Relaxed structures from a DFT study of these cases:
- N on Si's site with added H near the interface of Si4O5N2 on Si(001)
- N on Si's site near the interface of Si4O5N2 on Si(001)

They can include metastable forms and reference structures, such as a clean host or a free molecule. Learned potentials proposed many of the starting structures, and made any amorphous part.

A periodic cell (H7N23O54Si153, charge -1, net moment 1 μB), relaxed in r2SCAN:
237
Lattice="11.5491 0 0 0 11.5491 0 -0.5436 -0.5228 28.8671" pbc="T T T"
O 10.886 7.279 0.173
O 0.371 11.339 0.305
O 3.276 11.306 0.318
Si 10.274 11.41 0.513
Si 9.274 3.817 0.59
O 5.126 6.003 0.595
Si 4.918 11.234 0.634
Si 2.183 3.536 0.661
Si 4.549 7.515 0.653
Si 5.18 3.263 0.837
Si 9.44 7.43 1.018
Si 2.25 7.568 1.023
Si 1.822 11.335 1.127
Si 9.513 1.757 1.848
O 5.538 8.058 1.827
Si 5.443 5.216 2.046
Si 1.767 5.503 2.027
Si 9.511 9.57 1.965
Si 5.453 1.436 2.147
Si 1.817 1.809 2.248
Si 9.34 5.493 2.239
Si 5.503 9.644 2.294
Si 1.788 9.405 2.384
Si 7.522 1.695 3.318
Si 11.327 1.833 3.424
Si 11.369 5.531 3.427
Si 7.352 5.578 3.434
Si 7.577 9.635 3.406
Si 3.62 5.539 3.515
Si 11.302 9.439 3.511
Si 3.677 1.706 3.656
Si 3.658 9.541 3.747
Si 7.453 7.587 4.713
Si 7.416 3.641 4.787
Si 11.302 7.478 4.796
Si 11.333 11.42 4.802
Si 3.669 3.673 4.94
Si 11.337 3.68 4.868
Si 3.657 7.49 4.888
Si 7.505 11.438 4.874
Si 3.612 11.418 5.07
Si 9.362 7.517 6.134
Si 1.711 3.65 6.245
Si 9.366 3.685 6.166
Si 1.669 7.508 6.167
Si 5.603 7.528 6.203
Si 9.433 11.433 6.196
Si 5.567 3.702 6.311
Si 5.573 11.346 6.327
Si 1.648 11.399 6.278
Si 9.346 5.616 7.533
Si 1.664 9.422 7.544
Si 9.382 9.471 7.497
Si 5.582 1.746 7.624
Si 1.714 1.752 7.628
Si 9.425 1.782 7.577
Si 1.673 5.606 7.553
Si 5.515 5.686 7.672
Si 5.491 9.354 7.685
Si 11.289 5.617 8.899
Si 7.5 9.475 8.924
Si 11.298 9.473 8.878
Si 3.657 1.709 8.961
Si 7.511 1.755 8.956
Si 11.345 1.766 8.958
Si 7.483 5.651 8.97
Si 3.498 5.906 9.01
Si 3.474 9.111 9.029
N 3.074 7.499 9.832
Si 3.646 3.767 10.231
Si -0.152 7.576 10.23
Si -0.173 -0.178 10.302
Si 7.518 -0.166 10.329
Si -0.182 3.69 10.284
Si 7.505 3.692 10.276
Si 7.658 7.594 10.304
Si 3.655 11.208 10.293
H 4.774 8.285 10.904
Si 1.946 7.543 11.272
Si 1.771 3.643 11.626
Si 9.433 3.65 11.608
Si 5.568 3.738 11.604
Si 9.563 7.612 11.646
Si 1.776 -0.184 11.679
Si 5.569 -0.166 11.679
Si 9.468 -0.158 11.677
Si 5.862 7.802 11.773
Si 9.518 5.619 12.836
Si 1.847 5.662 12.805
Si 5.553 5.753 12.821
Si 1.944 9.371 12.924
Si 1.759 1.746 13.045
Si 5.559 1.794 12.987
Si 9.46 1.764 13.043
Si 9.535 9.504 13.084
Si 5.778 9.625 13.245
Si 7.545 5.805 14.025
Si -0.122 5.484 14.168
Si 3.711 5.713 14.27
Si -0.013 9.388 14.322
Si -0.161 1.707 14.427
Si 7.491 1.747 14.358
Si 3.688 1.83 14.424
Si 3.776 9.472 14.5
Si 7.697 9.681 14.6
Si 7.36 3.883 15.265
Si -0.075 7.369 15.502
Si 7.577 7.567 15.593
Si 3.635 3.84 15.713
Si -0.128 -0.261 15.768
Si 3.764 -0.088 15.8
Si -0.209 3.641 15.784
Si 3.765 7.496 15.856
Si 7.683 0.039 16.08
Si 9.109 3.876 16.719
Si 5.654 4.464 16.774
Si 9.535 7.091 16.756
Si 5.813 6.816 16.93
Si 1.722 6.89 16.917
Si 1.777 0.191 17.014
H 1.75 1.688 17.043
Si 1.736 4.389 17.051
Si 5.616 -0.029 17.298
N 9.329 5.437 17.401
Si 9.734 -0.029 17.457
O 8.344 2.786 17.77
O 1.394 7.85 18.225
O 5.393 10.124 18.205
O 6.068 3.963 18.326
N 5.678 1.357 18.423
N 9.807 7.643 18.404
O 10.295 1.128 18.518
O 2.011 3.723 18.543
O 6.299 6.984 18.5
O 9.509 10.251 18.455
Si 6.936 2.613 18.587
Si 9.727 6.016 18.935
Si 1.871 -0.045 19.35
Si 9.415 8.947 19.405
O 11.153 5.449 19.463
Si 4.453 9.949 19.542
N 3.588 -0.094 19.612
O 3.438 8.678 19.558
Si 1.828 8.382 19.68
Si 4.568 1.332 19.784
Si 7.16 7.071 19.87
Si 10.902 1.332 20.027
N 1.078 1.498 19.953
Si 1.951 3.051 20.022
N 7.826 8.672 20
O 7.436 2.32 20.094
N 8.507 5.933 20.112
N 1.211 10 20.054
N 3.511 2.534 20.57
O 1.374 7.113 20.68
O 7.585 -0.302 20.806
Si 0.464 5.71 20.819
O 10.391 9.034 20.755
O 5.435 9.709 20.806
O 10.63 0.005 20.904
O 10.177 2.509 20.888
H 6.17 6.848 20.925
O 1.35 4.305 20.971
Si 7.04 9.743 21.061
Si 7.075 1.188 21.221
Si -0.083 10.201 21.173
N 5.396 1.166 21.34
Si 9.027 5.65 21.719
N 10.762 5.874 22.031
H 2.929 0.517 22.078
Si 3.904 1.611 22.068
O 8.644 4.157 22.211
Si 9.278 2.676 22.253
O 8.023 1.655 22.445
O 8.101 6.687 22.555
O 7.328 9.261 22.597
O 0.541 10.372 22.673
Si 7.23 7.809 23.315
O 5.639 7.426 23.366
O 3.962 2.038 23.645
O 10.191 2.448 23.559
Si 10.956 6.155 23.724
H 1.225 4.692 23.759
O 10.795 7.739 24.082
Si 1.003 10.887 24.167
H 7.069 4.369 24.335
N 0.85 5.447 24.32
O 3.219 8.075 24.336
O 2.51 -0.067 24.363
O 9.638 5.527 24.457
O 0.05 0.551 24.64
Si 4.703 7.501 24.687
Si 3.58 1.035 24.913
Si 10.477 1.666 24.943
N 7.828 7.74 24.921
N 0.871 9.479 25.129
N 7.102 4.94 25.169
Si 8.376 6.076 25.32
O 4.904 0.257 25.427
O 4.596 6.012 25.364
Si 10.898 8.749 25.355
O 9.781 9.91 25.444
Si 2.188 8.491 25.542
O 9.191 0.913 25.583
N 5.368 8.606 25.825
O 10.971 2.782 25.99
Si 1.333 5.537 25.978
Si 7.049 8.82 26.038
N 7.259 10.543 26.028
O 3.019 1.95 26.124
Si 5.723 5.129 26.167
O 1.794 7.068 26.215
Si 8.886 11.014 26.247
O 2.467 4.464 26.404
O 2.951 9.371 26.649
Si 5.916 -0.096 26.665
O 10.871 7.905 26.73
N 5.086 3.66 26.797
N 8.857 6.145 26.946
Si 3.391 3.276 27.022
N -0.012 5.244 27.023
Si 4.441 9.084 27.179
O 6.473 1.284 27.307
Si -0.413 3.602 27.368
O 6.28 6.023 27.414
Si 10.443 6.502 27.438
O 7.444 8.368 27.554
O 9.21 11.025 27.838
Si 6.064 2.738 27.939
N 5.083 10.521 27.889
Si 7.612 6.781 27.954
O 0.719 2.814 28.196
O 4.348 7.86 28.211
O 9.884 3.571 28.356
O 7.426 3.429 28.468
H 1.187 7.291 28.534
N 3.178 2.966 28.732

A periodic cell (H7N23O54Si153, charge -1, net moment 1 μB), relaxed in r2SCAN:
237
Lattice="11.5491 0 0 0 11.5491 0 -0.5436 -0.5228 28.8671" pbc="T T T"
O 10.924 7.279 0.159
O 0.415 11.31 0.293
O 3.317 11.286 0.326
Si 10.32 11.382 0.503
Si 9.32 3.813 0.583
O 5.158 6 0.594
Si 4.96 11.229 0.637
Si 2.203 3.538 0.664
Si 4.584 7.513 0.657
Si 5.199 3.262 0.838
Si 9.486 7.425 1.014
Si 2.287 7.562 1.028
Si 1.86 11.318 1.126
Si 9.587 1.739 1.812
O 5.584 8.052 1.824
Si 5.483 5.216 2.046
Si 1.809 5.5 2.038
Si 9.573 9.551 1.982
Si 5.496 1.431 2.142
Si 1.851 1.795 2.234
Si 9.399 5.493 2.239
Si 5.553 9.637 2.297
Si 1.834 9.396 2.394
Si 7.607 1.684 3.256
Si 11.375 1.786 3.429
Si 11.422 5.525 3.447
Si 7.406 5.574 3.425
Si 7.632 9.617 3.407
Si 3.665 5.534 3.522
Si 11.36 9.412 3.539
Si 3.705 1.69 3.642
Si 3.708 9.529 3.753
Si 7.504 3.607 4.727
Si 7.508 7.575 4.728
Si 11.373 3.643 4.844
Si 11.392 7.465 4.849
Si 11.431 11.379 4.843
Si 7.615 11.456 4.824
Si 3.705 3.651 4.924
Si 3.716 7.483 4.902
Si 3.668 11.41 5.069
Si 9.427 7.507 6.148
Si 1.727 3.611 6.212
Si 5.66 3.652 6.211
Si 9.416 3.676 6.16
Si 1.769 7.476 6.243
Si 5.654 7.518 6.22
Si 5.689 11.405 6.227
Si 9.512 11.421 6.202
Si 1.748 11.311 6.357
Si 9.403 5.605 7.548
Si 9.513 9.461 7.515
Si 1.734 1.727 7.615
Si 5.632 1.751 7.592
Si 9.463 1.777 7.576
Si 1.744 5.526 7.562
Si 5.588 5.576 7.575
Si 5.675 9.469 7.565
Si 1.878 9.343 7.715
Si 3.684 1.733 8.92
Si 7.54 1.766 8.945
Si 3.634 5.57 8.903
Si 7.5 5.637 8.94
Si 11.352 5.604 8.91
Si -0.132 9.454 8.924
Si 7.605 9.495 8.901
Si 11.373 1.76 8.963
Si 3.88 9.454 9.11
H 3.85 7.325 10.008
Si 3.657 3.656 10.216
Si -0.161 -0.177 10.317
Si 3.687 -0.128 10.317
Si 7.536 -0.149 10.319
Si -0.187 3.684 10.294
Si 7.5 3.697 10.274
Si -0.178 7.554 10.275
Si 7.53 7.598 10.274
N 4.201 8.258 10.363
Si 5.515 7.88 11.469
Si 1.764 3.649 11.626
Si 5.553 3.748 11.6
Si 9.417 3.654 11.611
Si 9.454 7.606 11.619
Si 1.773 -0.175 11.694
Si 5.584 -0.077 11.683
Si 9.463 -0.146 11.684
Si 1.653 7.527 11.715
Si 5.412 5.843 12.694
Si 9.432 5.626 12.84
Si 5.56 1.843 13.018
Si 1.7 5.574 12.966
Si 1.73 1.758 13.058
Si 9.43 1.776 13.053
Si 1.795 9.449 13.07
Si 9.448 9.5 13.067
Si 5.62 9.598 13.112
Si 7.405 5.847 13.945
Si -0.265 5.434 14.255
Si 3.658 5.706 14.275
Si -0.201 1.72 14.441
Si 3.662 1.837 14.429
Si 7.467 1.778 14.384
Si -0.157 9.434 14.396
Si 3.705 9.481 14.512
Si 7.556 9.656 14.512
Si 7.284 3.936 15.242
Si -0.143 7.374 15.514
Si 7.502 7.568 15.563
Si 3.592 3.84 15.725
Si -0.211 -0.224 15.813
Si 3.718 -0.082 15.806
Si 11.248 3.62 15.837
Si 3.715 7.496 15.857
Si 7.607 0.022 16.05
Si 9.031 3.897 16.712
Si 5.594 4.476 16.79
Si 9.464 7.103 16.755
Si 5.761 6.824 16.937
Si 1.666 6.896 16.913
Si 1.729 0.193 17.015
H 1.712 1.692 17.043
Si 1.68 4.389 17.051
Si 5.562 -0.026 17.299
N 9.266 5.452 17.404
Si 9.657 -0.011 17.478
O 8.262 2.784 17.73
O 1.353 7.858 18.223
O 5.355 10.131 18.213
O 6.016 3.974 18.339
N 5.626 1.363 18.419
N 9.747 7.657 18.402
O 10.209 1.144 18.547
O 1.974 3.727 18.541
O 6.272 6.997 18.499
O 9.447 10.263 18.47
Si 6.878 2.617 18.582
Si 9.686 6.028 18.933
Si 1.83 -0.04 19.348
O 11.119 5.467 19.449
Si 9.367 8.955 19.415
N 3.545 -0.09 19.616
O 3.402 8.682 19.56
Si 4.415 9.955 19.55
Si 1.793 8.389 19.677
Si 4.524 1.336 19.783
N 1.032 1.502 19.947
Si 7.124 7.072 19.877
Si 10.855 1.338 20.039
Si 1.91 3.053 20.018
N 7.784 8.674 20.019
N 1.171 10.004 20.047
O 7.404 2.32 20.08
N 8.476 5.936 20.118
N 3.469 2.538 20.57
O 1.345 7.117 20.675
O 7.548 -0.296 20.812
Si 0.434 5.716 20.806
O 10.356 9.04 20.758
O 5.395 9.717 20.817
O 10.598 0.011 20.921
O 10.144 2.518 20.905
H 6.134 6.836 20.929
O 1.313 4.31 20.963
Si 7 9.751 21.074
Si 7.04 1.198 21.216
Si -0.114 10.204 21.176
N 5.36 1.176 21.333
Si 9.007 5.656 21.722
N 10.743 5.874 22.024
H 2.892 0.532 22.085
Si 3.873 1.621 22.069
O 8.615 4.169 22.226
Si 9.243 2.685 22.266
O 7.982 1.669 22.444
O 8.098 6.705 22.556
O 7.3 9.276 22.61
O 0.535 10.368 22.668
Si 7.226 7.82 23.323
O 5.641 7.418 23.373
O 3.954 2.043 23.646
O 10.156 2.45 23.571
H 1.254 4.72 23.728
Si 10.959 6.157 23.714
O 10.805 7.742 24.066
Si 1.008 10.888 24.157
H 7.073 4.383 24.334
N 0.859 5.452 24.305
O 3.232 8.081 24.337
O 2.516 -0.068 24.365
O 9.646 5.534 24.457
O 0.054 0.556 24.616
Si 4.711 7.502 24.695
Si 3.588 1.035 24.915
Si 10.485 1.667 24.944
N 7.836 7.747 24.924
N 0.882 9.482 25.122
N 7.112 4.947 25.172
Si 8.386 6.083 25.321
Si 10.91 8.751 25.339
O 4.917 0.261 25.422
O 4.605 6.017 25.38
O 9.793 9.911 25.42
Si 2.199 8.496 25.542
O 9.213 0.915 25.61
N 5.379 8.609 25.828
O 11.01 2.779 25.979
Si 1.352 5.538 25.962
Si 7.06 8.823 26.045
N 7.276 10.545 26.027
O 3.037 1.947 26.132
Si 5.739 5.134 26.177
O 1.81 7.069 26.208
Si 8.906 11.004 26.246
O 2.484 4.461 26.393
Si 5.933 -0.092 26.66
O 10.885 7.908 26.715
O 2.961 9.373 26.653
N 5.106 3.662 26.803
N 8.875 6.152 26.944
Si 3.409 3.278 27.022
N 0.008 5.247 27.003
Si 4.453 9.089 27.181
O 6.492 1.288 27.303
Si -0.388 3.608 27.354
O 6.303 6.023 27.424
Si 10.465 6.504 27.424
O 7.457 8.371 27.56
O 9.243 10.978 27.833
Si 6.085 2.739 27.945
N 5.104 10.523 27.885
Si 7.635 6.785 27.96
O 0.731 2.825 28.203
O 4.367 7.866 28.215
O 9.892 3.586 28.318
O 7.444 3.418 28.498
H 1.226 7.282 28.538
N 3.196 2.968 28.733

A periodic cell (H7N23O54Si153, charge -2), relaxed in r2SCAN:
237
Lattice="11.5491 0 0 0 11.5491 0 -0.5436 -0.5228 28.8671" pbc="T T T"
O 10.928 7.279 0.155
O 0.43 11.305 0.281
O 3.325 11.283 0.325
Si 10.335 11.379 0.503
Si 9.326 3.809 0.582
O 5.161 6.002 0.596
Si 4.967 11.231 0.644
Si 2.206 3.541 0.67
Si 4.587 7.514 0.661
Si 5.201 3.264 0.843
Si 9.492 7.426 1.019
Si 2.291 7.564 1.036
Si 1.868 11.318 1.127
Si 9.599 1.735 1.801
O 5.597 8.057 1.816
Si 1.814 5.501 2.045
Si 9.584 9.553 1.986
Si 5.505 1.433 2.145
Si 5.488 5.218 2.05
Si 1.857 1.796 2.235
Si 9.406 5.49 2.238
Si 5.565 9.639 2.301
Si 1.841 9.4 2.401
Si 7.625 1.689 3.243
Si 11.381 1.785 3.427
Si 7.415 5.573 3.428
Si 7.643 9.619 3.411
Si 3.672 5.535 3.529
Si 11.427 5.525 3.452
Si 11.368 9.411 3.547
Si 3.711 1.694 3.646
Si 3.718 9.53 3.756
Si 7.516 3.602 4.726
Si 7.519 7.575 4.732
Si 7.635 -0.081 4.816
Si 11.381 3.641 4.847
Si 11.441 11.381 4.849
Si 3.712 3.654 4.934
Si 3.723 7.486 4.909
Si 11.4 7.464 4.857
Si 3.676 11.413 5.072
Si 1.73 3.619 6.222
Si 5.675 3.657 6.21
Si 9.425 3.679 6.166
Si 5.665 7.522 6.221
Si 9.436 7.507 6.158
Si 5.71 11.425 6.212
Si 9.524 11.419 6.209
Si 1.777 7.478 6.253
Si 1.758 11.311 6.365
Si 5.702 9.492 7.538
Si 9.531 9.46 7.528
Si 1.738 1.73 7.62
Si 5.635 1.759 7.596
Si 9.47 1.777 7.581
Si 1.75 5.53 7.577
Si 5.601 5.573 7.567
Si 9.419 5.605 7.56
Si 1.889 9.344 7.726
Si 3.685 1.743 8.931
Si 7.543 1.768 8.948
Si 3.653 5.583 8.897
Si 7.508 5.638 8.941
Si 11.362 5.62 8.934
Si -0.119 9.429 8.948
Si 7.616 9.492 8.901
Si 11.377 1.757 8.972
Si 3.919 9.486 9.078
H 3.959 7.348 9.917
Si 3.648 3.671 10.221
Si -0.152 -0.185 10.321
Si 7.54 -0.151 10.32
Si 3.682 -0.124 10.321
Si -0.181 3.685 10.298
Si 7.5 3.699 10.278
Si -0.131 7.548 10.337
Si 7.557 7.595 10.281
N 4.346 8.279 10.252
Si 5.546 7.885 11.447
Si 1.758 3.664 11.644
Si 9.419 3.658 11.613
Si 5.546 3.755 11.6
Si 1.822 7.49 11.616
Si 9.474 7.607 11.617
Si 1.772 -0.203 11.711
Si 9.466 -0.15 11.685
Si 5.584 -0.077 11.681
Si 5.389 5.855 12.685
Si 9.426 5.628 12.848
Si 5.554 1.844 13.016
Si 1.657 5.611 12.956
Si 1.776 9.38 13.041
Si 1.724 1.75 13.053
Si 9.426 1.775 13.052
Si 9.447 9.495 13.07
Si 5.61 9.592 13.107
Si 7.388 5.845 13.937
Si 11.273 5.413 14.268
Si 3.626 5.702 14.26
Si -0.207 1.716 14.445
Si 3.654 1.834 14.427
Si 7.462 1.778 14.383
Si -0.151 9.432 14.389
Si 3.681 9.473 14.493
Si 7.547 9.653 14.505
Si 7.278 3.937 15.243
Si -0.151 7.369 15.505
Si 7.495 7.564 15.558
Si 3.58 3.839 15.719
Si -0.228 -0.23 15.814
Si 3.708 -0.093 15.796
Si 11.23 3.61 15.846
Si 3.707 7.492 15.846
Si 7.601 0.017 16.046
Si 9.025 3.891 16.713
Si 9.46 7.101 16.747
Si 5.581 4.474 16.786
Si 5.75 6.822 16.929
Si 1.66 6.891 16.902
Si 1.718 0.192 17.006
H 1.71 1.69 17.049
Si 1.67 4.384 17.043
Si 5.552 -0.028 17.29
N 9.256 5.45 17.405
Si 9.649 -0.003 17.478
O 8.248 2.786 17.741
O 1.35 7.849 18.222
O 5.347 10.132 18.217
O 5.997 3.974 18.342
N 5.617 1.359 18.422
N 9.739 7.656 18.402
O 1.967 3.731 18.544
O 6.264 6.996 18.498
O 9.444 10.27 18.478
O 10.191 1.146 18.564
Si 6.862 2.62 18.583
Si 9.678 6.028 18.928
Si 1.82 -0.041 19.336
Si 9.362 8.956 19.41
O 11.109 5.465 19.452
Si 4.407 9.955 19.549
N 3.534 -0.093 19.622
O 3.395 8.68 19.568
Si 1.785 8.386 19.671
Si 4.514 1.332 19.781
N 1.024 1.502 19.95
Si 7.117 7.074 19.87
Si 10.848 1.338 20.045
Si 1.903 3.053 20.014
N 7.778 8.676 20.019
N 1.162 10.001 20.042
O 7.384 2.328 20.087
N 8.469 5.937 20.119
N 3.462 2.538 20.572
O 1.337 7.116 20.677
O 7.54 -0.294 20.817
Si 0.428 5.715 20.802
O 10.347 9.04 20.76
O 5.388 9.717 20.819
O 10.598 0.013 20.936
O 10.137 2.518 20.915
H 6.133 6.84 20.929
O 1.307 4.309 20.967
Si 6.993 9.752 21.071
Si 7.028 1.2 21.217
Si -0.117 10.201 21.173
N 5.348 1.17 21.336
Si 9.002 5.657 21.719
N 10.737 5.872 22.024
H 2.876 0.536 22.089
Si 3.862 1.62 22.066
O 8.608 4.172 22.232
Si 9.232 2.685 22.27
O 7.969 1.672 22.447
O 8.097 6.704 22.562
O 7.294 9.277 22.61
O 0.538 10.359 22.666
Si 7.225 7.821 23.321
O 5.64 7.417 23.375
O 3.947 2.043 23.645
O 10.143 2.451 23.578
H 1.267 4.737 23.716
Si 10.957 6.156 23.711
O 10.803 7.743 24.062
Si 1.008 10.885 24.152
H 7.072 4.389 24.332
N 0.859 5.453 24.302
O 3.232 8.081 24.339
O 2.515 -0.07 24.369
O 9.647 5.535 24.462
O 0.052 0.554 24.606
Si 4.711 7.503 24.698
Si 3.587 1.035 24.915
Si 10.486 1.666 24.944
N 7.834 7.749 24.924
N 0.882 9.481 25.122
N 7.113 4.949 25.172
Si 8.385 6.087 25.322
Si 10.909 8.749 25.336
O 4.918 0.261 25.421
O 4.606 6.018 25.383
O 9.792 9.91 25.414
Si 2.199 8.496 25.543
O 9.217 0.913 25.617
N 5.378 8.612 25.829
O 11.021 2.775 25.977
Si 1.353 5.537 25.96
Si 7.059 8.824 26.046
N 7.277 10.546 26.027
O 3.038 1.947 26.134
Si 5.74 5.135 26.18
O 1.812 7.068 26.208
Si 8.908 11.001 26.249
O 2.485 4.46 26.39
Si 5.933 -0.092 26.662
O 10.886 7.907 26.71
O 2.961 9.375 26.652
N 5.107 3.663 26.803
N 8.875 6.155 26.943
Si 3.41 3.279 27.026
N 0.008 5.247 26.998
Si 4.452 9.091 27.184
O 6.491 1.29 27.3
Si -0.385 3.607 27.353
O 6.306 6.025 27.424
Si 10.466 6.503 27.423
O 7.457 8.372 27.56
O 9.252 10.965 27.831
Si 6.085 2.739 27.95
N 5.107 10.524 27.885
Si 7.638 6.787 27.966
O 0.734 2.83 28.206
O 4.364 7.863 28.212
O 9.888 3.586 28.305
O 7.447 3.417 28.496
H 1.232 7.281 28.544
N 3.199 2.971 28.733

A periodic cell (H7N23O54Si153, charge -2), relaxed in r2SCAN:
237
Lattice="11.5491 0 0 0 11.5491 0 -0.5436 -0.5228 28.8671" pbc="T T T"
O 10.886 7.277 0.173
O 0.382 11.328 0.282
O 3.278 11.299 0.306
Si 10.287 11.405 0.514
Si 9.275 3.81 0.593
O 5.127 6 0.593
Si 4.919 11.233 0.639
Si 2.188 3.535 0.665
Si 4.548 7.51 0.65
Si 5.183 3.26 0.842
Si 9.441 7.429 1.025
Si 2.251 7.564 1.026
Si 1.826 11.33 1.121
Si 9.513 1.745 1.844
O 5.545 8.061 1.811
Si 5.445 5.213 2.047
Si 1.767 5.498 2.028
Si 9.513 9.571 1.965
Si 5.455 1.432 2.145
Si 1.817 1.804 2.241
Si 9.34 5.487 2.238
Si 5.509 9.643 2.292
Si 1.791 9.404 2.384
Si 7.525 1.692 3.306
Si 11.328 1.827 3.417
Si 11.368 5.53 3.425
Si 7.353 5.574 3.434
Si 7.581 9.63 3.405
Si 3.621 5.537 3.515
Si 11.304 9.435 3.512
Si 3.677 1.707 3.652
Si 3.663 9.537 3.745
Si 7.457 7.582 4.716
Si 7.41 3.633 4.784
Si 11.301 7.474 4.801
Si 11.334 11.417 4.803
Si 3.667 3.671 4.941
Si 11.334 3.676 4.862
Si 3.656 7.487 4.892
Si 7.508 11.436 4.87
Si 3.616 11.416 5.066
Si 9.363 7.514 6.139
Si 1.706 3.649 6.245
Si 9.363 3.683 6.162
Si 1.668 7.505 6.172
Si 5.605 7.524 6.205
Si 9.432 11.43 6.197
Si 5.568 3.702 6.311
Si 5.574 11.345 6.327
Si 1.65 11.396 6.277
Si 9.347 5.611 7.531
Si 1.662 9.421 7.544
Si 9.381 9.469 7.498
Si 5.578 1.746 7.624
Si 1.712 1.751 7.625
Si 9.422 1.781 7.574
Si 1.67 5.601 7.554
Si 5.512 5.678 7.667
Si 5.491 9.353 7.682
Si 11.287 5.612 8.9
Si 7.499 9.477 8.924
Si 11.296 9.47 8.88
Si 3.653 1.709 8.963
Si 7.509 1.754 8.955
Si 11.342 1.762 8.956
Si 7.481 5.651 8.967
Si 3.501 5.907 9.003
Si 3.472 9.11 9.027
N 3.076 7.5 9.829
Si 3.641 3.768 10.233
Si -0.149 7.571 10.232
Si -0.177 -0.18 10.305
Si 7.514 -0.166 10.331
Si -0.183 3.685 10.286
Si 7.5 3.693 10.276
Si 7.658 7.592 10.301
Si 3.651 11.203 10.301
H 4.772 8.271 10.909
Si 1.95 7.549 11.27
Si 1.766 3.64 11.628
Si 9.43 3.648 11.607
Si 5.563 3.739 11.605
Si 9.564 7.612 11.642
Si 1.77 -0.186 11.684
Si 5.566 -0.166 11.682
Si 9.464 -0.159 11.68
Si 5.865 7.8 11.776
Si 9.517 5.62 12.833
Si 1.845 5.667 12.797
Si 5.553 5.751 12.825
Si 1.935 9.369 12.926
Si 1.753 1.746 13.048
Si 5.554 1.795 12.988
Si 9.455 1.763 13.045
Si 9.532 9.502 13.085
Si 5.772 9.626 13.248
Si 7.546 5.804 14.029
Si -0.122 5.487 14.165
Si 3.706 5.714 14.27
Si -0.016 9.391 14.329
Si -0.167 1.71 14.433
Si 7.485 1.748 14.361
Si 3.684 1.831 14.427
Si 3.767 9.473 14.501
Si 7.693 9.681 14.602
Si 7.356 3.883 15.27
Si -0.078 7.371 15.503
Si 7.571 7.567 15.595
Si 3.632 3.841 15.715
Si -0.141 -0.258 15.774
Si 3.759 -0.088 15.802
Si -0.211 3.645 15.787
Si 3.76 7.497 15.857
Si 7.679 0.036 16.081
Si 9.109 3.88 16.72
Si 5.65 4.469 16.776
Si 9.531 7.096 16.754
Si 5.808 6.816 16.93
Si 1.719 6.89 16.915
Si 1.769 0.195 17.013
Si 1.733 4.394 17.048
H 1.738 1.691 17.058
Si 5.614 -0.03 17.296
N 9.323 5.441 17.405
Si 9.728 -0.022 17.458
O 8.343 2.794 17.779
O 1.391 7.851 18.228
O 5.393 10.127 18.214
O 6.062 3.965 18.332
N 5.678 1.357 18.428
N 9.803 7.647 18.407
O 10.286 1.131 18.531
O 2.008 3.729 18.546
O 6.297 6.987 18.504
O 9.508 10.259 18.465
Si 6.933 2.617 18.588
Si 9.724 6.02 18.934
Si 1.868 -0.042 19.346
Si 9.413 8.951 19.406
O 11.148 5.452 19.467
Si 4.451 9.952 19.546
N 3.584 -0.091 19.617
O 3.435 8.68 19.567
Si 1.825 8.385 19.68
Si 4.566 1.333 19.783
Si 7.159 7.074 19.87
Si 10.899 1.335 20.032
N 1.075 1.501 19.958
Si 1.949 3.054 20.02
N 7.825 8.676 20.006
O 7.432 2.324 20.098
N 8.505 5.936 20.115
N 1.208 10.002 20.055
N 3.509 2.536 20.573
O 1.372 7.115 20.684
O 7.583 -0.3 20.814
Si 0.463 5.713 20.819
O 10.388 9.038 20.76
O 5.432 9.712 20.812
O 10.631 0.011 20.916
O 10.175 2.512 20.895
H 6.172 6.852 20.929
O 1.348 4.308 20.975
Si 7.037 9.745 21.064
Si 7.071 1.192 21.223
Si -0.084 10.204 21.175
N 5.392 1.167 21.342
Si 9.027 5.652 21.72
N 10.761 5.874 22.033
H 2.924 0.518 22.079
Si 3.9 1.61 22.067
O 8.642 4.16 22.215
Si 9.274 2.678 22.256
O 8.017 1.659 22.449
O 8.103 6.689 22.558
O 7.326 9.262 22.601
O 0.543 10.37 22.675
Si 7.23 7.81 23.317
O 5.639 7.425 23.366
O 3.96 2.038 23.644
O 10.188 2.448 23.563
Si 10.955 6.155 23.726
H 1.233 4.701 23.755
O 10.795 7.738 24.083
Si 1.002 10.886 24.168
H 7.07 4.37 24.334
N 0.85 5.447 24.321
O 3.22 8.072 24.334
O 2.509 -0.067 24.363
O 9.638 5.528 24.459
O 0.05 0.551 24.639
Si 4.704 7.499 24.689
Si 3.581 1.036 24.914
Si 10.476 1.665 24.946
N 7.828 7.74 24.922
N 0.871 9.478 25.129
N 7.103 4.94 25.168
Si 8.376 6.076 25.323
O 4.904 0.255 25.424
O 4.598 6.01 25.363
Si 10.898 8.748 25.356
O 9.781 9.909 25.44
Si 2.189 8.489 25.541
O 9.191 0.91 25.582
N 5.368 8.605 25.824
O 10.97 2.781 25.991
Si 1.334 5.535 25.98
Si 7.048 8.819 26.04
N 7.26 10.541 26.026
O 3.02 1.951 26.122
Si 5.725 5.127 26.17
O 1.794 7.067 26.214
Si 8.887 11.011 26.25
O 2.47 4.464 26.401
O 2.953 9.374 26.642
Si 5.915 -0.099 26.666
O 10.871 7.904 26.729
N 5.088 3.658 26.796
N 8.858 6.145 26.947
Si 3.393 3.276 27.026
N -0.012 5.243 27.02
Si 4.44 9.083 27.18
O 6.473 1.283 27.3
Si -0.41 3.601 27.372
O 6.283 6.024 27.411
Si 10.444 6.501 27.441
O 7.444 8.367 27.553
O 9.214 11.019 27.837
Si 6.066 2.735 27.943
N 5.084 10.518 27.887
Si 7.614 6.781 27.96
O 0.73 2.818 28.189
O 4.341 7.851 28.2
O 9.887 3.566 28.358
O 7.433 3.425 28.456
H 1.188 7.291 28.537
N 3.182 2.964 28.73
